We ran PBEsol+D3 on a (010)-oriented ordered Mg0.5Zn0.5Se surface (Pmc21) (7.1 Å thick layer) and found that its E_vac − E_VBM is 6.0 eV.

When a (010)-oriented TiAs2-type HfSb2 surface (3.7 Å thick layer) is calculated with r2SCAN+SOC, the workfunction is 4.1 eV.

When KLaIn2Cl6 (R3) is calculated with MN15, the theoretical widest gap in the density of states around E_F is 5.597 eV and the theoretical energy gap between occupied and unoccupied states is 5.597 eV.

We ran r2SCAN+D3(BJ)-ATM on a (110)-oriented intermetallic RhPd5 surface (P4/mmm) (5.8 Å thick layer) and found that its theoretical energy band gap is 0.0 eV.

When substitutional manganese on the antimony site (Mn_{Sb}) (site 1 of 3) in SbTe (P-3m1) (1 out of 18) is calculated with r2SCAN+D3(BJ) (remark: doubtful: the moment doesn't fit the electron count, so bands are partly filled on this k-mesh), the total spin moment per cell is 4.223 μB and the largest local spin magnetic moment μ_spin is 4.463 μB.

When substitutional niobium on the ruthenium site (Nb_{Ru}) in CsCl-type TiRu (1 out of 16) is calculated with hybrid DFT (HSE06), the density of states within about 0.4 eV of the Fermi energy is 0.314 states/eV per atom.

We ran DFT (r2SCAN) on the (100) surface of V3Co7 (C2/m) (12.4 Å film) (remark: doubtful) and found that its workfunction is 3.9 eV.

We ran DFT (r2SCAN) on a neutral vacancy on the hafnium sublattice (V_{Hf}) (site 2 of 5) in ordered Hf3In0.75Ga0.25 (P4/mmm) (32-atom supercell, elemental reference states) and found that its energy of formation is 1.6 eV.